First-principles data

When the (010) surface of NaO3 (Imm2) (16.2 Å film) is calculated with HSE03, the WF is 5.73 eV.
We ran r2SCAN+SOC on NbPtCu (11-20) (P-6m2) (10.8 Å thick layer) (remark: doubtful: it includes the strain energy of another functional's geometry) and found that its E_surf is 2.40 J m⁻².
When MgZn2S3 (100) (Cmc21) (11.6 Å thick layer) is calculated with MACE-MPA-0 (machine-learned potential), the E_surf is 0.35 J m⁻².
When the (110) surface of Mn2Au3Al (P4mm) (7.1 Å film) is calculated with DFT (r2SCAN), the WF is 4.54 eV.